Relaxed structures from a DFT study of a Si vacancy near the interface of SiO2 on 4H-SiC(1-100)

They can include metastable forms and reference structures, such as a clean host or a free molecule. Learned potentials proposed many of the starting structures, and made any amorphous part.

A periodic cell (C160H8O138Si223, net moment 2 μB), relaxed in HSE06:
529
Lattice="12.3112 10.0772 0 -12.3112 10.0772 0 -0.1149 0.7693 25.09" pbc="T T T"
Si -4.659 5.164 0.222
Si 4.543 5.279 0.187
C -4.523 7.067 0.228
C 7.783 7.07 0.205
C -7.687 7.192 0.175
C 4.63 7.192 0.16
H -9.264 10.033 0.193
H 3.049 10.034 0.187
Si -4.668 15.241 0.191
Si 4.546 15.354 0.193
C 1.51 7.18 0.263
Si 1.497 15.371 0.332
C 1.507 17.263 0.257
Si -1.524 5.142 0.432
Si 1.498 5.292 0.361
C -1.546 7.03 0.403
Si -1.543 15.221 0.366
C -1.551 17.115 0.378
Si 3.044 2.79 1.144
Si -9.239 7.765 1.147
Si -6.126 7.766 1.075
Si 3.082 7.763 1.135
Si 6.187 7.77 1.06
Si -6.195 12.765 1.148
Si 3.041 12.859 1.135
C -3.14 14.611 1.136
C -6.216 14.651 1.054
C 6.096 14.653 1.074
Si 0.004 2.658 1.205
C -3.13 4.541 1.182
C 3.056 4.679 1.211
Si -3.074 7.745 1.234
Si -0.009 7.752 1.213
Si 9.231 7.755 1.209
C -9.256 9.637 1.217
C -6.126 9.65 1.181
C -3.101 9.641 1.21
C -0.058 9.629 1.221
C 3.063 9.63 1.208
C 6.187 9.654 1.172
C 9.209 9.652 1.196
Si 0 12.716 1.177
Si -3.107 12.765 1.242
Si 6.114 12.768 1.156
C 0.006 14.605 1.187
C 3.051 14.752 1.199
Si -0.013 17.841 1.198
C -0.056 19.724 1.219
Si -3.11 2.696 1.252
C 0.032 4.544 1.272
Si -7.702 10.28 2.034
Si 4.611 10.281 2.03
C -7.742 12.177 2.01
C 1.546 12.154 2.045
C 4.566 12.179 2.014
C -1.557 2.078 2.088
C 1.55 2.117 2.075
Si -1.57 10.246 2.123
Si -10.795 10.286 2.071
Si -4.63 10.26 2.109
Si 1.519 10.258 2.06
Si 7.681 10.266 2.103
Si 10.736 10.263 2.111
C -1.552 12.144 2.089
C -4.661 12.157 2.078
C 7.647 12.161 2.086
Si -6.179 5.214 2.895
Si 6.137 5.215 2.871
C -6.144 7.113 2.873
C 3.089 7.142 2.914
C 6.171 7.115 2.855
Si -3.113 15.282 2.92
C 3.069 17.212 2.931
Si -3.093 5.205 2.977
Si 3.084 5.264 2.968
C -3.078 7.096 2.985
C -0.001 7.101 2.971
Si -0.014 15.272 2.957
Si 3.061 15.325 2.961
C -3.088 17.179 2.955
C -0.013 17.174 2.952
Si 0.022 5.215 3.056
Si -1.558 2.697 3.844
C -4.646 4.588 3.829
C 4.62 4.6 3.796
Si -4.629 7.727 3.833
Si 1.551 7.717 3.831
Si 7.68 7.732 3.814
Si -7.694 7.752 3.794
Si 4.63 7.759 3.78
C -10.798 9.628 3.833
C -7.706 9.641 3.813
C 1.522 9.61 3.84
C 4.613 9.644 3.807
Si -7.723 12.788 3.796
Si -4.645 12.777 3.833
Si -1.555 12.769 3.844
Si 1.525 12.776 3.824
Si 4.582 12.785 3.806
Si 7.664 12.779 3.845
C -4.648 14.665 3.801
C -1.569 14.659 3.821
C 1.524 14.668 3.85
C 4.6 14.676 3.818
Si -1.553 17.803 3.842
Si 1.526 17.82 3.831
Si 1.535 2.753 3.865
C -1.535 4.575 3.893
Si -1.535 7.695 3.878
C -4.63 9.615 3.862
C -1.558 9.594 3.879
C 7.681 9.62 3.855
C 10.743 9.614 3.862
C 1.591 4.691 4.027
Si -0.022 0.174 4.719
C -0.02 2.061 4.686
Si -3.092 10.242 4.744
Si -0.011 10.237 4.731
Si -9.256 10.267 4.7
Si -6.177 10.262 4.712
Si 3.063 10.254 4.701
Si 6.136 10.264 4.712
Si 9.212 10.254 4.741
C -3.099 12.143 4.72
C -0.016 12.141 4.715
C -9.253 12.16 4.693
C -6.188 12.155 4.687
C 3.055 12.151 4.703
C 6.121 12.156 4.698
C 9.21 12.151 4.731
C 1.893 5.374 5.403
Si -4.634 5.218 5.607
Si 4.602 5.244 5.553
C 1.605 6.912 5.572
C -1.519 7.028 5.647
C -7.709 7.128 5.581
C -4.63 7.109 5.608
C 4.629 7.13 5.562
C 7.679 7.113 5.589
Si -4.646 15.299 5.58
Si -1.57 15.296 5.597
Si 1.51 15.301 5.62
Si 4.595 15.305 5.592
C -1.56 17.187 5.612
C 1.514 17.197 5.613
Si -1.477 5.084 5.748
C 2.942 4.701 6.343
Si -0.143 2.734 6.418
Si 2.995 2.771 6.424
Si -6.194 12.785 6.447
C -3.107 4.567 6.528
Si 0.019 7.647 6.5
Si -6.173 7.747 6.48
Si -3.075 7.705 6.504
Si 3.083 7.717 6.467
Si 6.148 7.746 6.468
Si -9.255 7.751 6.484
C -9.277 9.648 6.477
C -6.184 9.639 6.483
C -3.084 9.603 6.507
C 0.004 9.569 6.488
C 3.048 9.61 6.47
C 6.134 9.63 6.48
C 9.21 9.627 6.507
Si -3.099 12.77 6.488
Si -0.032 12.774 6.482
Si 3.041 12.778 6.471
Si 6.118 12.778 6.465
Si 9.187 12.767 6.509
C -6.194 14.67 6.45
C -3.105 14.662 6.478
C -0.041 14.666 6.496
C 3.054 14.671 6.498
C 6.125 14.667 6.475
Si -3.1 17.816 6.489
Si -0.031 17.818 6.502
C -0.04 19.709 6.494
C 1.436 2.154 7.308
Si -7.738 10.284 7.34
Si 4.588 10.251 7.349
C 4.581 12.148 7.325
C -7.762 12.196 7.293
C -4.653 12.15 7.34
C -1.593 2.078 7.411
Si -1.541 10.233 7.387
Si 1.514 10.246 7.37
Si -10.828 10.297 7.353
Si -4.635 10.254 7.365
Si 7.666 10.259 7.374
Si 10.743 10.259 7.399
C -1.555 12.143 7.387
C 1.496 12.145 7.353
C 7.645 12.147 7.362
Si 2.989 5.253 8.199
C -6.175 7.12 8.247
C 6.138 7.119 8.235
Si -6.207 15.306 8.21
Si 6.11 15.303 8.24
Si -3.127 5.219 8.291
Si -0.156 5.279 8.294
C -3.106 7.111 8.283
C -0.041 7.146 8.315
C 3.051 7.134 8.261
Si -3.113 15.302 8.253
Si -0.058 15.301 8.276
Si 3.044 15.303 8.28
C -3.107 17.195 8.264
C -0.047 17.195 8.284
C 3.053 17.201 8.267
Si -7.747 12.799 9.047
Si 1.449 2.72 9.091
C -4.68 4.593 9.112
C 1.432 4.606 9.081
C 4.559 4.608 9.101
Si -7.699 7.742 9.135
Si 4.614 7.734 9.131
Si 7.667 7.747 9.144
C -10.826 9.649 9.134
C -7.729 9.63 9.104
C -4.638 9.635 9.138
C 4.589 9.616 9.115
C 7.673 9.631 9.143
Si -4.662 12.786 9.103
Si 1.479 12.772 9.12
Si 4.582 12.782 9.076
Si 7.646 12.783 9.126
C -4.675 14.673 9.076
C 1.479 14.664 9.142
Si 1.502 17.831 9.141
Si -1.583 2.714 9.194
Si -4.645 7.749 9.153
Si -1.592 7.758 9.194
Si 1.511 7.758 9.157
C -1.56 9.64 9.176
C 1.499 9.638 9.155
C 10.747 9.635 9.175
Si -1.566 12.783 9.174
C -1.595 14.678 9.201
C 4.594 14.673 9.165
Si -1.59 17.823 9.18
C -1.632 4.601 9.254
C -9.29 12.139 9.872
C 3.043 12.127 9.907
C -6.226 12.157 9.924
Si -9.268 10.241 9.986
Si 3.056 10.232 10.004
Si -6.196 10.273 9.973
Si -3.104 10.28 10.036
Si 6.119 10.264 9.987
Si 9.206 10.273 10.044
C 6.094 12.146 9.956
C -3.129 12.16 10.005
C 9.176 12.156 10.026
C -0.031 2.104 10.095
Si -0.028 10.273 10.082
C -0.023 12.176 10.101
Si -0.035 20.354 10.077
Si -4.681 15.313 10.82
Si -4.681 5.237 10.853
Si 1.447 5.246 10.877
Si 4.616 5.226 10.93
C -7.658 7.12 10.92
C -4.644 7.138 10.936
C 1.506 7.132 10.924
C 4.654 7.117 10.911
C 7.669 7.133 10.925
Si 1.467 15.316 10.906
C 1.504 17.21 10.918
Si -1.622 5.262 11.043
C -1.615 7.155 10.998
Si -1.61 15.333 11.007
Si 4.633 15.301 10.973
C -1.614 17.226 10.984
Si -9.301 12.78 11.574
Si 3.022 12.781 11.601
C 3.003 4.591 11.694
C -6.187 9.687 11.739
Si -6.265 12.758 11.675
Si 6.052 12.755 11.705
C 3.017 14.67 11.731
C -3.214 4.571 11.804
Si 3.101 7.699 11.759
Si -6.15 7.814 11.822
Si -0.042 7.766 11.805
Si 6.164 7.804 11.819
C -9.252 9.576 11.768
C 3.065 9.571 11.784
C -3.102 9.704 11.827
C 6.126 9.678 11.751
C 9.21 9.696 11.832
Si -3.119 12.767 11.774
Si 9.192 12.767 11.795
C -6.133 14.63 11.812
C -3.213 14.644 11.761
Si -0.045 17.841 11.798
Si 3.096 17.779 11.757
Si -0.028 2.756 11.91
C -0.061 4.653 11.917
Si -3.153 7.829 11.87
C -0.028 9.63 11.88
Si -0.026 12.832 11.914
C 6.187 14.628 11.853
C -0.061 14.728 11.917
Si -3.15 17.896 11.864
C -0.03 19.705 11.874
C -7.818 12.175 12.549
C 1.6 2.054 12.631
Si -7.735 10.288 12.62
Si -4.679 10.342 12.65
Si 4.581 10.283 12.641
C 1.601 12.132 12.645
C -4.73 12.207 12.605
C 4.499 12.173 12.581
C 7.586 12.2 12.631
C -1.588 2.09 12.704
Si -10.751 10.225 12.675
Si 1.561 10.226 12.681
Si 7.636 10.334 12.659
C -1.593 12.171 12.699
Si -1.562 10.299 12.783
Si 10.751 10.294 12.783
O -3.648 15.027 13.109
O -3.646 4.941 13.154
O 3.275 6.921 13.206
O 3.262 17.008 13.211
O -0.08 7.103 13.303
O -0.093 17.18 13.297
Si 2.973 5.333 13.406
O 6.375 7.507 13.447
Si 2.97 15.419 13.433
O -5.943 7.521 13.452
O -3.357 7.578 13.499
Si -5.19 14.532 13.482
Si 7.125 14.519 13.516
O -3.352 17.645 13.495
Si 0.075 5.509 13.606
Si 0.064 15.586 13.605
H -1.647 2.478 13.73
H -1.662 12.564 13.722
O -5.031 12.922 13.839
O 2.11 2.53 13.908
O 2.107 12.608 13.925
O 7.287 12.907 13.87
H -7.696 9.844 14.027
H 4.622 9.832 14.046
Si -8.562 12.858 14.087
Si 3.746 12.863 14.112
O 1.559 5.247 14.168
O -10.578 9.719 14.206
O -4.719 9.742 14.166
O 1.728 9.722 14.212
O 7.597 9.729 14.173
O 1.546 15.332 14.176
O 3.991 4.404 14.271
Si -4.671 8.117 14.323
Si 7.646 8.103 14.321
O 3.978 14.488 14.308
O -1.499 9.843 14.359
O 10.816 9.838 14.358
O -5.717 5.118 14.844
O -0.918 5.095 14.809
O -5.7 15.204 14.822
O -0.931 15.168 14.805
O -8.127 12.174 15.457
O 4.185 12.176 15.479
O 2.787 7.746 15.738
Si 1.759 9.007 15.657
O 2.793 17.822 15.743
Si 1.766 19.084 15.654
O -4.667 7.848 15.917
O 7.651 7.835 15.915
O 0.232 8.539 15.949
Si -1.13 9.425 15.885
O 0.239 18.617 15.948
Si -1.125 19.5 15.885
Si -0.962 4.687 16.373
O 5.074 6.415 16.447
Si -0.971 14.764 16.371
Si -6.206 15.244 16.351
Si 6.103 15.239 16.376
O -1.28 3.103 16.453
O -7.233 6.413 16.471
O -1.289 13.18 16.459
O -2.358 8.686 16.599
O -2.353 18.761 16.599
O -10.018 10.1 16.741
O 2.285 10.1 16.744
Si -8.322 7.533 16.831
Si 3.986 7.531 16.822
O -0.802 10.705 16.794
O 11.514 10.704 16.793
Si -8.11 12.921 16.893
Si 4.197 12.921 16.915
O -6.824 13.868 16.929
O 5.485 13.867 16.966
O 2.96 3.857 17.097
O 0.462 4.929 17.141
O -2.167 5.451 17.11
O -7.678 9.029 17.077
O 4.625 9.028 17.077
O 2.956 13.937 17.106
O 0.455 15.008 17.137
O -2.176 15.531 17.102
O -4.866 5.26 17.216
Si -3.809 8.361 17.232
Si 8.505 8.359 17.229
O -4.876 15.344 17.21
Si -0.608 2.04 17.469
Si -0.612 12.117 17.472
O 0.941 2.426 17.716
Si -8.707 10.154 17.704
Si 3.595 10.151 17.707
O 0.936 12.506 17.714
Si 1.541 3.926 17.844
Si 1.533 14.007 17.843
O 4.185 11.647 17.918
O -8.115 11.65 17.9
Si -3.513 5.533 18.002
O -4.524 9.643 17.975
O 7.787 9.644 17.963
Si -3.521 15.61 17.994
O 3.261 7.113 18.213
O 3.264 17.2 18.224
O -3.648 7.141 18.321
O -3.65 17.218 18.321
O -1.271 2.148 18.929
O -1.268 12.221 18.936
O -3.456 14.445 19.137
O -3.452 4.374 19.151
O -9.093 9.612 19.182
O 3.202 9.602 19.18
O 1.818 4.329 19.382
O 1.806 14.413 19.38
Si -4.294 10.206 19.513
Si 8.018 10.211 19.501
Si -8.961 8.035 19.561
Si 3.344 8.025 19.551
O 9.586 9.795 19.64
O -2.727 9.792 19.659
O -4.427 11.867 19.79
O 7.886 11.87 19.787
O 4.821 7.778 20.144
O -7.489 7.777 20.163
Si -3.764 13.336 20.312
Si 8.549 13.337 20.319
O -0.6 8.188 20.371
O -0.606 18.26 20.367
Si -1.033 2.179 20.53
O 2.094 7.631 20.466
O -5.3 9.318 20.48
O 7.009 9.323 20.466
Si -1.032 12.258 20.537
O 2.093 17.726 20.47
Si -1.634 9.389 20.773
Si -1.637 19.468 20.759
Si 1.208 4.352 20.878
Si 1.212 14.432 20.881
O 0.192 3.104 21.015
O 0.191 13.187 21.023
O -2.409 2.811 21.088
O 0.407 5.757 21.053
Si 0.628 7.363 21.077
Si -6.197 8.071 21.084
Si 6.11 8.077 21.066
O -0.786 10.745 21.066
O 11.529 10.742 21.052
O -2.41 12.894 21.086
O 0.417 15.841 21.064
Si 0.628 17.448 21.08
O 6.936 6.689 21.248
O -5.367 6.686 21.275
O -4.531 14.272 21.432
O 7.784 14.267 21.448
O 2.421 4.159 21.969
O -2.608 8.966 21.982
O 9.69 8.985 21.965
O 2.439 14.233 21.956
Si -4.501 5.649 22.19
Si -4.508 15.734 22.165
O -3.057 6.419 22.381
O -3.069 16.513 22.355
O -6.817 8.353 22.543
O 5.488 8.357 22.523
O 0.649 7.895 22.59
O 0.642 17.994 22.588
Si -2.915 7.879 23.103
O -9.362 8.982 23.148
O 2.947 8.98 23.146
Si -2.928 17.972 23.081
Si 2.731 4.512 23.519
Si 2.753 14.591 23.505
Si -7.824 8.935 23.637
Si 4.489 8.937 23.625
O -4.971 5.466 23.746
Si 1.42 8.788 23.67
O -11.531 10.315 23.716
O 0.774 10.295 23.712
O -4.986 15.55 23.716
Si 1.42 18.882 23.668
O 4.08 5.424 23.774
O -7.327 10.495 23.764
O 4.988 10.497 23.755
O 4.105 15.496 23.774
O -4.284 8.231 23.946
O 8.011 8.239 23.922
O -1.804 10.93 23.927
O -4.647 10.966 23.891
O 7.666 10.984 23.881
O 10.514 10.966 23.923
O 1.473 15.507 23.922
O 1.445 5.411 23.955
H -1.605 15.581 24.043
H -1.554 5.473 24.118
O -1.642 8.091 24.087
O -1.656 18.193 24.065
Si -0.31 1.053 24.598
O 2.863 3.266 24.59
Si -0.317 11.103 24.595
Si -6.121 11.19 24.579
Si 6.191 11.198 24.572
Si -3.226 11.27 24.634
Si 9.086 11.294 24.626
O 2.865 13.345 24.578
O -0.069 2.668 24.812
O -0.082 12.72 24.791
O -6.332 12.797 24.763
O 5.975 12.804 24.768
O -3.212 12.891 24.835
O 9.087 12.913 24.839
